Calculated properties

HSE06 predicts that a neutral missing Pt atom (V$_{Pt}$) in NbPtPd$_{4}$ (space group #65) (36-atom cell) has a density of states within about 0.4 eV of the Fermi level of 0.455 states/eV per atom.
PET-MAD-S 1.6 (machine-learned potential) predicts that the (110) facet of HfMoSi$_{4}$ (space group #123) (9.1 Å film) has a surface energy of 1.79 J/m².
SevenNet-0 (machine-learned potential) predicts that Au2In3 (space group P-3m1) has a bulk modulus of 41 GPa.
PBEsol predicts that the (10-10) surface of Nb2V3Al (space group P63/mmc) (12.7 Å film) has a surface energy of 2.70 J/m².
HSEsol predicts that a neutral Ge interstitial in Ge3Si (space group R-3) (64-atom cell) (remark: doubtful: the cell, or its vacuum, may be too small for this result) has a density of states within about 0.4 eV of the Fermi level of 0.197 states/eV per atom.
r²SCAN gives a Sn substitutional on Ga (Sn$_{Ga}$) in MgGa (space group #2) (1 in 16) a density of states within about 0.4 eV of the Fermi level of 0.272 states/eV per atom.
PBEsol gives neutral H at an interstitial site (H$_{i}$) in Ba$_{3}$Cu$_{3}$Si$_{2}$ (space group #166) (32-atom cell, from the pure elements) a formation energy of -0.13 eV.
HSE06 predicts that Nb$_{3}$Se (space group #223) has a density of states within about 0.4 eV of the Fermi level of 0.399 states/eV per atom.